First-principles data

rev-vdW-DF2 predicts that the band of the symmetric C-H stretch of CH2 bonded to two C (one mode per cell) at the reacting site before the step O-H* + O-Ru(EtCp)* → (O)2Ru* + EtCpH (earlier: Ru(EtCp)(dmpd) binds at O-H and loses dmpd as Hdmpd; dmpd = 2,4-dimethylpentadienyl) on amorphous SiO2 surface with 4.1 OH groups per nm² (lateral cell size 1.5 nm²) (remark: one small patch, and a learned potential made the glass) has a d_avg of the bonds involved in the stretching mode of 1.108 angstrom.